Relaxed structures from a DFT study of Se on Si's site at the perfect screw dislocation in Si (Fd-3m)

They can include metastable forms and reference structures, such as a clean host or a free molecule. Learned potentials proposed many of the starting structures, and made any amorphous part.

The defect in the dipole's cell (SeSi575, charge +2), relaxed in r2SCAN:
576
Lattice="20.3435 -18.8596 1.9249 19.8426 18.8596 -1.9245 0 0 15.3992" pbc="T T T"
Si 28.891 9.813 -0.955
Si 13.284 8.972 -0.701
Si 26.658 9.07 -0.736
Si 13.277 6.614 -0.633
Si 15.505 9.772 -0.557
Si 24.414 13.009 -0.575
Si 17.762 5.876 -0.464
Si 24.438 5.924 -0.532
Si 19.98 6.683 -0.452
Si 19.974 9.039 -0.495
Si 22.195 9.845 -0.536
Si 15.508 12.129 -0.523
Si 22.191 12.203 -0.485
Si 17.726 12.932 -0.446
Si 17.788 3.522 -0.324
Si 17.709 15.286 -0.312
Si 19.919 16.105 -0.291
Si 13.567 -0.453 0.046
Si 15.731 0.364 -0.032
Si 32.499 0.354 0.003
Si 39.062 0.389 0.003
Si 19.85 18.456 -0.046
Si 5.598 0.441 0.08
Si 24.632 -3.512 0.392
Si 13.502 -2.812 0.358
Si 5.488 2.786 0.357
Si 34.543 3.484 0.408
Si 26.852 -2.705 0.543
Si 28.73 0.572 0.472
Si 11.317 -3.702 0.643
Si 32.323 2.685 0.565
Si 7.719 3.509 0.606
Si 11.306 -6.022 0.718
Si 7.711 5.884 0.7
Si 29.14 -6.667 0.833
Si 30.014 6.671 0.852
Si 30.022 9.031 0.923
Si 9.055 -6.687 1.044
Si 9.925 6.651 1.046
Si 9.925 9.016 0.964
Si 31.358 -5.908 1.176
Si 27.762 6.008 1.168
Si 12.16 9.758 1.181
Si 25.545 9.849 1.236
Si 31.367 -3.52 1.281
Si 12.202 2.678 1.346
Si 27.745 3.687 1.257
Si 14.409 5.846 1.338
Si 25.546 12.214 1.299
Si 6.764 -2.664 1.378
Si 16.631 6.644 1.435
Si 23.321 6.708 1.402
Si 16.628 9.001 1.384
Si 23.318 9.065 1.371
Si 18.848 9.805 1.429
Si 14.386 12.907 1.391
Si 4.547 -3.487 1.5
Si 33.602 -2.8 1.532
Si 25.561 2.79 1.533
Si 14.423 3.487 1.488
Si 21.102 5.904 1.479
Si 18.843 12.16 1.473
Si 21.06 12.967 1.464
Si 10.284 -0.55 1.602
Si 18.911 2.735 1.634
Si 21.121 3.548 1.611
Si 21.034 15.321 1.605
Si 25.484 0.431 1.843
Si 33.588 -0.464 1.909
Si 16.776 -0.432 1.95
Si 23.321 -0.385 1.917
Si 2.198 0.417 1.905
Si 12.403 0.354 1.88
Si 18.981 0.385 1.897
Si 35.775 0.373 1.945
Si 6.676 -0.339 2.027
Si 19.161 -16.121 2.182
Si 21.373 -15.305 2.201
Si 21.27 -3.543 2.205
Si 16.828 -2.785 2.182
Si 21.348 -12.951 2.332
Si 19.085 -6.701 2.336
Si 21.303 -5.896 2.345
Si 14.617 -3.589 2.288
Si 23.479 -2.726 2.251
Si 35.68 2.715 2.28
Si 4.363 3.574 2.284
Si 16.889 -12.216 2.377
Si 23.567 -12.149 2.406
Si 16.876 -9.858 2.424
Si 23.564 -9.791 2.438
Si 19.098 -9.057 2.38
Si 14.631 -5.945 2.419
Si 14.666 -13.014 2.473
Si 25.785 -6.63 2.509
Si 10.154 -2.774 2.511
Si 12.414 -9.091 2.623
Si 25.784 -8.986 2.574
Si 12.416 -6.742 2.63
Si 28.037 -3.496 2.575
Si 31.155 3.506 2.591
Si 28.021 -5.865 2.697
Si 8.813 2.868 2.653
Si 31.155 5.869 2.708
Si 8.71 0.562 2.931
Si 28.75 0.616 2.945
Si 28.892 9.831 2.902
Si 7.935 -5.867 3.035
Si 11.059 5.848 3.038
Si 32.515 -6.748 3.1
Si 28.901 2.923 3.116
Si 26.661 9.08 3.141
Si 7.946 -3.498 3.154
Si 30.241 -2.758 3.21
Si 11.061 3.482 3.18
Si 13.283 6.631 3.223
Si 26.654 6.724 3.153
Si 13.281 8.993 3.155
Si 24.433 5.936 3.325
Si 15.507 9.775 3.294
Si 22.192 9.838 3.311
Si 15.506 12.132 3.327
Si 24.411 12.997 3.265
Si 17.755 5.869 3.384
Si 19.975 6.677 3.394
Si 19.971 9.033 3.353
Si 22.189 12.195 3.362
Si 17.724 12.936 3.406
Si 34.727 -3.597 3.453
Si 3.399 -2.719 3.483
Si 15.561 2.7 3.471
Si 17.777 3.513 3.522
Si 24.443 3.582 3.45
Si 17.706 15.292 3.541
Si 36.938 -2.787 3.554
Si 22.235 2.769 3.558
Si 19.915 16.107 3.565
Si 26.723 -0.343 3.737
Si 3.241 -0.379 3.821
Si 36.917 -0.437 3.816
Si 15.603 0.357 3.827
Si 22.269 0.42 3.823
Si 39.111 0.388 3.848
Si 19.849 18.456 3.842
Si 13.378 -0.459 3.928
Si 20.085 -0.404 3.852
Si 5.407 0.436 3.898
Si 32.512 0.371 3.883
Si 22.497 -16.094 4.101
Si 18.05 -15.336 4.145
Si 17.945 -3.57 4.123
Si 20.154 -2.755 4.099
Si 30.391 -0.541 4.139
Si 24.625 -3.492 4.235
Si 13.489 -2.803 4.207
Si 5.473 2.794 4.209
Si 18.015 -12.981 4.28
Si 24.688 -12.932 4.333
Si 20.234 -12.177 4.268
Si 20.222 -9.821 4.307
Si 22.443 -9.018 4.348
Si 15.754 -6.725 4.332
Si 22.433 -6.66 4.295
Si 17.971 -5.924 4.255
Si 34.535 3.498 4.26
Si 13.544 -12.233 4.442
Si 15.76 -9.081 4.366
Si 24.655 -5.853 4.389
Si 26.844 -2.669 4.353
Si 32.316 2.693 4.407
Si 26.91 -12.152 4.503
Si 13.541 -9.881 4.504
Si 26.909 -9.798 4.514
Si 11.258 -3.526 4.457
Si 7.658 3.684 4.493
Si 11.266 -5.901 4.554
Si 7.669 6.003 4.566
Si 29.146 -6.69 4.681
Si 30.016 6.666 4.696
Si 29.138 -9.048 4.759
Si 9.93 9.021 4.814
Si 30.02 9.027 4.769
Si 9.051 -6.665 4.903
Si 9.921 6.663 4.891
Si 31.398 -6.026 5.005
Si 27.793 5.921 5.038
Si 31.419 -3.706 5.062
Si 27.784 3.558 5.137
Si 12.161 9.764 5.057
Si 25.531 9.871 5.089
Si 6.774 -2.697 5.199
Si 12.213 2.649 5.225
Si 14.408 5.834 5.189
Si 16.628 8.998 5.235
Si 23.312 9.069 5.223
Si 25.533 12.225 5.155
Si 14.388 12.906 5.246
Si 4.553 -3.505 5.338
Si 14.431 3.47 5.343
Si 21.094 5.908 5.33
Si 16.631 6.639 5.287
Si 23.31 6.713 5.255
Si 18.851 9.803 5.279
Si 18.848 12.16 5.321
Si 21.067 12.97 5.313
Si 33.6 -2.812 5.374
Si 25.564 2.798 5.377
Si 8.689 0.531 5.452
Si 18.902 2.738 5.481
Si 21.112 3.554 5.46
Si 21.045 15.326 5.452
Si 33.676 -0.457 5.707
Si 6.57 -0.373 5.733
Si 18.961 0.386 5.728
Si 25.629 0.452 5.655
Si 16.773 -0.434 5.756
Si 23.422 -0.374 5.754
Si 2.208 0.415 5.812
Si 35.839 0.365 5.778
Si 12.3 0.323 5.876
Si 19.178 -16.122 6.031
Si 16.821 -2.784 6.024
Si 21.387 -15.312 6.051
Si 14.612 -3.593 6.134
Si 21.277 -3.533 6.057
Si 23.489 -2.716 6.102
Si 35.687 2.705 6.113
Si 4.362 3.574 6.141
Si 21.357 -12.957 6.182
Si 16.89 -12.207 6.229
Si 19.101 -9.05 6.233
Si 19.089 -6.694 6.19
Si 21.308 -5.888 6.197
Si 14.669 -13.006 6.33
Si 23.576 -12.155 6.257
Si 16.88 -9.851 6.277
Si 23.564 -9.8 6.286
Si 25.78 -6.659 6.35
Si 14.631 -5.947 6.26
Si 12.409 -9.085 6.447
Si 25.791 -9.02 6.416
Si 12.408 -6.728 6.433
Si 27.999 -3.513 6.385
Si 8.821 2.754 6.36
Si 31.126 3.492 6.436
Si 28.005 -5.878 6.532
Si 10.164 -2.884 6.504
Si 30.376 -0.591 6.635
Si 31.138 5.86 6.557
Si 28.889 9.82 6.748
Si 10.266 -0.578 6.78
Si 7.918 -5.862 6.895
Si 30.247 -2.896 6.89
Si 11.042 5.845 6.882
Si 32.515 -6.745 6.981
Si 7.917 -3.497 7.034
Si 28.908 2.786 7.047
Si 11.029 3.477 7.003
Si 26.646 6.734 6.97
Si 13.285 8.967 7.005
Si 26.655 9.082 6.974
Si 13.278 6.61 7.071
Si 15.505 9.769 7.145
Si 24.415 13.007 7.127
Si 17.762 5.877 7.237
Si 24.432 5.934 7.17
Si 19.98 6.683 7.25
Si 19.974 9.039 7.207
Si 22.196 9.844 7.166
Si 15.509 12.127 7.176
Si 22.192 12.202 7.217
Si 34.725 -3.6 7.289
Si 3.419 -2.721 7.327
Si 15.579 2.707 7.331
Si 24.438 3.581 7.297
Si 17.726 12.931 7.255
Si 36.93 -2.786 7.41
Si 22.229 2.769 7.402
Si 17.789 3.523 7.379
Si 17.707 15.286 7.386
Si 19.917 16.104 7.41
Si 32.392 0.328 7.564
Si 22.27 0.418 7.637
Si 13.568 -0.452 7.748
Si 3.376 -0.378 7.686
Si 20.068 -0.403 7.686
Si 26.624 -0.372 7.669
Si 36.882 -0.438 7.687
Si 15.732 0.365 7.671
Si 39.069 0.388 7.715
Si 19.848 18.455 7.665
Si 5.599 0.44 7.783
Si 28.744 0.545 7.85
Si 20.148 -2.753 7.946
Si 22.494 -16.091 7.965
Si 18.052 -15.336 7.988
Si 17.937 -3.565 7.971
Si 18.018 -12.982 8.126
Si 20.236 -12.178 8.114
Si 22.432 -6.666 8.144
Si 17.964 -5.921 8.105
Si 24.624 -3.51 8.082
Si 13.503 -2.811 8.059
Si 5.488 2.785 8.059
Si 34.531 3.474 8.09
Si 24.69 -12.931 8.194
Si 20.223 -9.823 8.155
Si 15.753 -9.08 8.216
Si 22.444 -9.021 8.196
Si 15.745 -6.723 8.183
Si 24.654 -5.867 8.233
Si 26.84 -2.694 8.198
Si 32.312 2.651 8.207
Si 13.528 -12.225 8.29
Si 11.318 -3.701 8.344
Si 7.719 3.509 8.307
Si 26.905 -12.132 8.402
Si 13.525 -9.861 8.351
Si 26.906 -9.782 8.391
Si 11.307 -6.02 8.419
Si 7.711 5.883 8.401
Si 29.142 -6.68 8.522
Si 30.014 6.674 8.547
Si 29.142 -9.044 8.61
Si 30.022 9.032 8.623
Si 9.055 -6.682 8.746
Si 9.925 6.651 8.746
Si 9.925 9.015 8.664
Si 31.366 -5.944 8.86
Si 31.39 -3.576 8.882
Si 27.751 3.677 8.941
Si 27.766 6.001 8.875
Si 12.159 9.759 8.888
Si 25.546 9.85 8.946
Si 12.203 2.679 9.047
Si 14.408 5.847 9.043
Si 25.546 12.215 9.005
Si 6.765 -2.665 9.079
Si 16.631 6.645 9.137
Si 23.321 6.709 9.108
Si 16.627 9.001 9.087
Si 23.318 9.066 9.075
Si 18.848 9.805 9.131
Si 14.384 12.906 9.09
Si 4.548 -3.489 9.202
Si 33.6 -2.817 9.216
Si 25.56 2.804 9.223
Si 14.423 3.488 9.191
Si 21.102 5.904 9.183
Si 18.843 12.16 9.174
Si 21.059 12.967 9.165
Si 10.285 -0.55 9.302
Si 18.912 2.736 9.338
Si 21.123 3.549 9.317
Si 21.033 15.32 9.306
Si 33.491 -0.472 9.487
Si 25.488 0.446 9.522
Si 23.326 -0.382 9.615
Si 2.196 0.416 9.612
Si 12.403 0.354 9.581
Si 18.983 0.386 9.607
Si 35.712 0.36 9.617
Si 16.777 -0.431 9.655
Si 6.679 -0.34 9.729
Si 19.164 -16.121 9.884
Si 21.375 -15.304 9.904
Si 21.27 -3.542 9.904
Si 16.829 -2.784 9.884
Si 23.48 -2.724 9.946
Si 21.35 -12.95 10.033
Si 19.085 -6.701 10.036
Si 21.304 -5.895 10.045
Si 14.617 -3.589 9.989
Si 35.66 2.702 9.963
Si 4.363 3.575 9.985
Si 16.884 -12.219 10.074
Si 23.569 -12.147 10.107
Si 16.875 -9.861 10.124
Si 23.565 -9.789 10.137
Si 19.097 -9.058 10.08
Si 14.631 -5.944 10.12
Si 14.66 -13.023 10.164
Si 25.784 -6.628 10.205
Si 27.997 -3.499 10.241
Si 10.154 -2.773 10.211
Si 31.155 3.485 10.242
Si 12.414 -9.09 10.324
Si 25.787 -8.985 10.272
Si 12.416 -6.741 10.331
Si 28.714 0.572 10.307
Si 28.029 -5.874 10.387
Si 8.814 2.868 10.353
Si 31.149 5.851 10.397
Si 8.712 0.562 10.631
Si 28.894 9.825 10.604
Si 7.936 -5.867 10.738
Si 11.058 5.85 10.739
Si 32.512 -6.747 10.801
Si 30.25 -2.915 10.806
Si 28.92 2.847 10.779
Si 26.666 9.068 10.848
Si 7.947 -3.498 10.856
Si 11.061 3.483 10.881
Si 13.282 6.636 10.927
Si 26.664 6.707 10.861
Si 13.278 8.999 10.861
Si 24.439 5.931 11.029
Si 15.505 9.778 10.995
Si 22.192 9.837 11.013
Si 15.503 12.134 11.028
Si 24.41 12.999 10.966
Si 34.723 -3.598 11.139
Si 17.755 5.869 11.085
Si 19.975 6.677 11.096
Si 19.971 9.033 11.054
Si 22.189 12.195 11.063
Si 17.721 12.938 11.106
Si 3.398 -2.719 11.183
Si 15.562 2.698 11.172
Si 17.777 3.513 11.224
Si 24.456 3.577 11.156
Si 17.701 15.294 11.24
Si 36.932 -2.787 11.252
Si 22.245 2.767 11.262
Si 19.911 16.108 11.264
Si 26.762 -0.355 11.388
Si 3.244 -0.379 11.523
Si 36.863 -0.437 11.499
Si 15.601 0.356 11.529
Si 22.293 0.418 11.533
Si 32.528 0.37 11.529
Si 39.075 0.385 11.546
Si 19.837 18.457 11.532
Se 30.325 -0.605 11.586
Si 13.377 -0.459 11.629
Si 20.102 -0.404 11.558
Si 5.409 0.437 11.599
Si 22.496 -16.094 11.803
Si 18.035 -15.344 11.841
Si 17.948 -3.571 11.824
Si 20.159 -2.755 11.801
Si 24.624 -3.493 11.93
Si 13.488 -2.804 11.907
Si 5.475 2.796 11.91
Si 18.007 -12.989 11.978
Si 24.689 -12.931 12.034
Si 20.228 -12.181 11.968
Si 20.219 -9.824 12.007
Si 22.443 -9.019 12.048
Si 15.753 -6.728 12.032
Si 22.433 -6.66 11.994
Si 17.971 -5.926 11.955
Si 26.845 -2.672 12.041
Si 34.516 3.469 11.951
Si 13.538 -12.245 12.134
Si 15.757 -9.086 12.065
Si 24.657 -5.854 12.088
Si 32.27 2.685 12.093
Si 26.911 -12.149 12.203
Si 13.538 -9.89 12.202
Si 26.91 -9.794 12.214
Si 11.257 -3.527 12.158
Si 7.659 3.686 12.193
Si 11.266 -5.902 12.255
Si 7.67 6.006 12.266
Si 29.142 -6.683 12.384
Si 30.021 6.643 12.394
Si 29.139 -9.044 12.458
Si 9.928 9.029 12.515
Si 30.021 9.011 12.468
Si 9.052 -6.67 12.604
Si 9.922 6.669 12.59
Si 31.388 -6.003 12.701
Si 27.812 5.865 12.735
Si 31.428 -3.668 12.765
Si 27.821 3.479 12.839
Si 12.154 9.785 12.757
Si 25.532 9.87 12.787
Si 6.774 -2.696 12.899
Si 12.212 2.649 12.924
Si 14.408 5.833 12.889
Si 16.628 8.999 12.934
Si 23.314 9.065 12.923
Si 25.533 12.225 12.854
Si 14.386 12.911 12.948
Si 4.553 -3.503 13.039
Si 14.431 3.47 13.043
Si 21.096 5.907 13.03
Si 16.63 6.64 12.987
Si 23.314 6.708 12.956
Si 18.85 9.804 12.978
Si 18.847 12.161 13.02
Si 21.066 12.971 13.011
Si 33.613 -2.819 13.076
Si 25.583 2.782 13.081
Si 21.044 15.327 13.15
Si 8.691 0.533 13.151
Si 18.905 2.736 13.181
Si 21.116 3.552 13.161
Si 33.598 -0.475 13.42
Si 6.573 -0.372 13.432
Si 18.965 0.384 13.427
Si 25.71 0.442 13.358
Si 16.776 -0.435 13.455
Si 23.475 -0.376 13.457
Si 2.201 0.416 13.506
Si 35.786 0.361 13.475
Si 12.298 0.323 13.575
Si 19.165 -16.125 13.729
Si 21.378 -15.315 13.749
Si 16.822 -2.786 13.724
Si 14.612 -3.596 13.833
Si 21.285 -3.533 13.758
Si 23.503 -2.718 13.808
Si 35.667 2.702 13.815
Si 4.361 3.575 13.839
Si 21.354 -12.959 13.88
Si 16.878 -12.222 13.927
Si 19.096 -9.056 13.932
Si 19.089 -6.698 13.889
Si 21.31 -5.89 13.897
Si 14.651 -13.026 14.025
Si 23.574 -12.155 13.956
Si 16.873 -9.861 13.976
Si 23.564 -9.799 13.986
Si 14.63 -5.951 13.96
Si 12.408 -9.093 14.146
Si 25.792 -9.016 14.117
Si 12.407 -6.734 14.132
Si 25.78 -6.654 14.053
Si 27.977 -3.499 14.095
Si 8.822 2.756 14.059
Si 28.006 -5.869 14.236
Si 10.163 -2.883 14.203
Si 31.132 3.469 14.164
Si 31.139 5.846 14.265
Si 10.265 -0.578 14.48
Si 7.918 -5.863 14.595
Si 30.227 -2.904 14.603
Si 11.042 5.847 14.58
Si 32.502 -6.712 14.691
Si 7.917 -3.498 14.734
Si 11.029 3.479 14.701
Si 26.653 6.719 14.653
Si 28.935 2.742 14.799
Si 34.722 -3.596 15.007
Si 3.417 -2.719 15.024
Si 15.579 2.706 15.028
Si 24.45 3.569 14.999
Si 36.93 -2.784 15.111
Si 30.47 -0.683 15.123
Si 22.236 2.765 15.1
Si 22.288 0.413 15.329
Si 3.374 -0.376 15.38
Si 20.079 -0.405 15.378
Si 26.664 -0.389 15.42
Si 36.87 -0.435 15.379
Si 20.151 -2.754 15.645
Si 22.492 -16.091 15.662
Si 18.04 -15.342 15.687
Si 17.939 -3.566 15.669
Si 18.011 -12.987 15.825
Si 20.231 -12.182 15.812
Si 22.432 -6.667 15.845
Si 17.964 -5.922 15.804
Si 24.691 -12.929 15.893
Si 20.22 -9.826 15.854
Si 15.752 -9.084 15.916
Si 22.442 -9.023 15.895
Si 15.744 -6.726 15.882
Si 24.654 -5.868 15.938
Si 13.527 -12.235 15.993
Si 26.906 -12.129 16.102
Si 13.524 -9.868 16.05
Si 26.907 -9.777 16.092
Si 29.143 -9.034 16.312
